First-principles data

We ran DFT (r2SCAN) on LiHf3As4 (Pm-3m) and found that its volume is 19.6 Å³ per atom.